Computed values

crystal & symmetry & case & method & remark & surface energy per unit area [J/m²] \\
\hline
AgF2H & R-3m & (11-20)-oriented surface, t_film = 3.7 Å & SevenNet-0+D3(BJ) (machine-learned potential) & - & 0.26 \\
tungsten(IV) oxide & Fm-3m & (111)-oriented surface, t_film = 14.1 Å & PET-OMAD-S (machine-learned potential) & - & 1.39 \\
Al2Co3Ti5 & P4/mmm & (110)-oriented surface, t_film = 4.0 Å & PBEsol+SOC & - & 1.90 \\
HfZrN & P3m1 & (11-20) surface, 11.3 Å film & r2SCAN & - & 2.19 \\
Sn2Au2Sr & P2_1/m & (010)-oriented surface, t_film = 9.2 Å & r2SCAN+SOC & doubtful: it includes the strain energy of another functional's geometry & 0.68 \\
SrTe3 & P-42_1m & (100)-oriented surface, t_film = 15.5 Å & r2SCAN & - & 0.13 \\
ordered ZnSn0.5Si0.5As2 & I-42m & (100)-oriented surface, t_film = 14.2 Å & optPBE-vdW & doubtful: it includes the strain energy of another functional's geometry & 0.77 \\
NiHfP & Pnma & (010)-oriented surface, t_film = 5.5 Å & rev-vdW-DF2 & doubtful: it includes the strain energy of another functional's geometry & 2.33 \\
Cd2MgSSe2 & Cmc2_1 & (010)-oriented surface, t_film = 3.6 Å & PBEsol & - & 0.34 \\
PtNbSi & Pnma & (010)-oriented surface, t_film = 9.5 Å & PBEsol & - & 2.60 \\
SrMg2SnSi & I4mm & (100) surface, 4.6 Å film & PBEsol & - & 0.83 \\
SnPd & P6_3/mmc & (10-10)-oriented surface, t_film = 10.6 Å & HISS & doubtful: it includes the strain energy of another functional's geometry & 1.00 \\